Compound	System	Theory	Remark	Result
clean aluminum (111) surface	ordered monolayer of the alcohol C18H38O (R-OH → RO* + ½ H2, R = octadecyl), grafting density 3.63 molecules/nm², 1 per simulation cell	rev-vdW-DF2	-	number of gauche bonds in the tails 0 per cell; mean number of bonds to the surface 2 per molecule; mean bond length from the molecule's O to the surface's Al 1.94 Å
clean silver (111) surface	ordered monolayer of the alcohol C12H26O (R-OH → RO* + ½ H2, R = dodecyl), grafting density 3.97 molecules/nm², 2 per simulation cell	rev-vdW-DF2	-	number of gauche bonds in the tails 0 per cell; mean number of bonds to the surface 3 per molecule; mean bond length from the molecule's O to the surface's Ag 2.30 Å
bare rutile TiO2(110)	ordered monolayer of the phosphonic acid C10H6F17O3P (R-PO(OH)2 → RPO3H* + H*, R = 1H,1H,2H,2H-perfluorodecyl, H* on a surface anion), 3.49 molecules per nm², 2 per cell	rev-vdW-DF2	sensitive to the slab's thickness	number of gauche bonds in the tails 0 per cell; mean number of bonds to the surface 1.5 per molecule; mean bond length from the molecule's O to the surface's Ti 2.02 Å
bare tetragonal SrTiO3(001), SrO-ended	ordered monolayer of the phosphonic acid C18H39O3P (R-PO(OH)2 → RPO3H* + H*, R = octadecyl, H* on a surface anion), 3.3 molecules per nm², 1 per cell	rev-vdW-DF2	protons moved, so the layer isn't quite the equation's product; includes a rearrangement of the surface	number of gauche bonds in the tails 0 per cell; mean number of bonds to the surface 5 per molecule; mean bond length from the molecule's O to the surface's Sr 2.66 Å